Simulation summary

formula, symmetry, case, functional, vacuum work function [eV]
CrMoW(11-20), "P3m1, no. 156", 6.5 Å film, HSEsol+SOC, 4.95
Mg2Rh2Si(100), "P4/mbm, no. 127", 6.1 Å film, DFT (LDA), 4.04
PdSbSr(11-20), "P-6m2, no. 187", 11.3 Å film, DFT-HSE06, 3.96
ScZr4In, Cmmm, "(010) surface, 21.2 Å film", r2SCAN+SOC, 3.91